DFT results

When In3AlN2As2 [Pm] is calculated with DFT-PBEsol, the energy of formation is -0.08 eV per atom. When VHf2S4Se2 [P3m1, no. 156] is calculated with HSE06+D3(BJ) (remark: doubtful: it includes the strain energy of another functional's geometry), the energy of formation is -1.33 eV per atom. When Sn5Se7 [P-3m1, no. 164] is calculated with r2SCAN+rVV10, the energy of formation is -0.42 eV per atom. When K3CsCl8F4 [I4/mmm, no. 139] is calculated with DFT-PBEsol, the energy of formation is -1.44 eV per atom. We ran DFT-HSE06 on PdHfP [P-62m, no. 189] (remark: doubtful: it includes the strain energy of another functional's geometry) and found that its energy of formation is -1.14 eV per atom. When In2PSb [P-4m2] is calculated with optB88-vdW (remark: doubtful: it includes the strain energy of another functional's geometry), the energy of formation is 0.13 eV per atom. We ran AM05 on NiCu2 [Cmcm, no. 63] (remark: doubtful: it includes the strain energy of another functional's geometry) and found that its energy of formation is 0.01 eV per atom. When Sc2TaCo2 [Cmmm] is calculated with RPA@r2SCAN, the energy of formation is -0.08 eV per atom. When CuCoIr4Ru2 [C222, no. 21] is calculated with DFT-r2SCAN (remark: doubtful: it includes the strain energy of another functional's geometry), the energy of formation is 0.10 eV per atom. We ran MS-PBEl on Bi3Al7As2Sb2 [R3m, no. 160] (remark: doubtful: it includes the strain energy of another functional's geometry) and found that its energy of formation is -0.13 eV per atom. We ran DFT-HSE06 on NiAgIn4 [P4/mmm] (remark: doubtful: it includes the strain energy of another functional's geometry) and found that its energy of formation is -0.12 eV per atom. We ran WC on Ni3Pt2Fe3Mn2 [P4/mmm, no. 123] (remark: doubtful: it includes the strain energy of another functional's geometry) and found that its energy of formation is -0.10 eV per atom. We ran DFT-PBEsol on Hg7STe6 [I-4m2, no. 119] and found that its energy of formation is -0.14 eV per atom. We ran DFT-PBEsol on Mg3IrAu2 [P4/mmm] and found that its energy of formation is -0.49 eV per atom. We ran SevenNet-l3i5 (machine-learned potential) on Ti2V3N5 [P-6m2] and found that its energy of formation is -1.25 eV per atom. We ran rev-vdW-DF2 on HSbS2 [C2/m, no. 12] and found that its energy of formation is -0.28 eV per atom. We ran DFT-r2SCAN on Mn2CuGa [P4/mmm] (remark: doubtful) and found that its energy of formation is -0.13 eV per atom. When Ti2Si2MoC5 [P3m1] (P3m1 order with 12% unlike pairs) is calculated with DFT-PBEsol, the energy of formation is 0.06 eV per atom. When AlInPAs [P3m1, no. 156] is calculated with DFT-HSE06 (remark: doubtful: it includes the strain energy of another functional's geometry), the energy of formation is -0.46 eV per atom. We ran DFT-PBEsol on Ga3Al3Zn2Fe [P-62m, no. 189] and found that its energy of formation is -0.06 eV per atom. When GaIn2Se2S [P3m1, no. 156] is calculated with HSE06+D3(BJ) (remark: doubtful: it includes the strain energy of another functional's geometry), the energy of formation is -0.63 eV per atom. We ran DFT-PBEsol on Mn6Cd4TeS3Se6 [Pm, no. 6] and found that its energy of formation is -0.34 eV per atom. When Li2Ta2SeS3 [P3m1] is calculated with DFT-PBEsol, the energy of formation is -1.28 eV per atom. We ran DFT-r2SCAN on Hf3TiPt6 [Amm2] and found that its energy of formation is -1.15 eV per atom. We ran r2SCAN+D3(BJ) on Ti3S3Se2Te [P3m1, no. 156] and found that its energy of formation is -1.22 eV per atom. We ran DFT-PBEsol on ScPtCuAl [F-43m] and found that its energy of formation is -0.81 eV per atom. We ran PET-MAD-S 1.6 (machine-learned potential) on BiZnCsBr6 [P-31c, no. 163] and found that its energy of formation is -1.29 eV per atom. We ran DFT-PBEsol on GaCoU [P-62m, no. 189] and found that its energy of formation is -0.29 eV per atom. We ran MS-PBEl on Ta4AuC2Bi [P-6m2, no. 187] (remark: doubtful: it includes the strain energy of another functional's geometry) and found that its energy of formation is -0.26 eV per atom. We ran DFT-HSE06 on Cu3K2RbP2 [R-3m, no. 166] and found that its energy of formation is -0.41 eV per atom. We ran SevenNet-l3i5+D3(BJ) (machine-learned potential) on LuNbO4 [I41/amd] and found that its energy of formation is -3.04 eV per atom. When ZnPd2Y [P6_3/mmc, no. 194] is calculated with LAK (remark: doubtful: it includes the strain energy of another functional's geometry), the energy of formation is -0.72 eV per atom.